First-principles data

- perovskite (BaTiO3)_8 containing 1 Ti-site In and 1 O-site F, lowest-energy configuration found, zero stress, space group P1, pseudocubic axes with a ≤ b ≤ c: PBEsol on r2SCAN+rVV10 geometries (remark: not checked against measurements) average Born effective charge of In along the a axis 4.19 e, average Born effective charge of In along the b axis 4.23 e, average Born effective charge of In along the c axis 4.23 e, average Born effective charge of O along the a axis -2.94 e, average Born effective charge of O along the b axis -2.86 e, average Born effective charge of O along the c axis -2.74 e